DFT results

WC predicts that Pd8AgZn2 (C2/m) has a mean density of states in a window of roughly ±0.4 eV centred on EF of 0.817 states/eV per atom.